HfCl4 adsorbed on bare GaP(110), coverage 0.80 per nm², intact; r²SCAN+rVV10; shortest bond from adsorbate Hf to surface Ga 3.13 Å; shortest bond from adsorbate Hf to surface P 2.87 Å; shortest bond from adsorbate Cl to surface Ga 2.42 Å; largest change in Hf-Cl bond length on adsorption 0.229 Å
HfCl₄ on unpassivated GaAs(110), molecular adsorption, coverage 0.74 nm⁻²; r²SCAN+rVV10; shortest bond from adsorbate Hf to surface Ga 3.21 Å; shortest bond from adsorbate Hf to surface As 2.96 Å; shortest bond from adsorbate Cl to surface Ga 2.46 Å; largest change in Hf-Cl bond length on adsorption 0.221 Å